| compound | symmetry | case | functional | remark | result |
|---|---|---|---|---|---|
| Si2CGe | Cm, monoclinic | +2.4% biaxial strain in the (010) plane | PBEsol | doubtful | unit cell dimension a 18.98 Å; length of lattice vector b 3.299 Å; shortest C–neighbor distance in the first coordination shell 1.902 Å; relative change in the (010) interplanar spacing -3.041 % |
| BaSrTiPbO6 | F-43m, cubic | - | PBEsol | - | electron effective mass 0.37 m_e |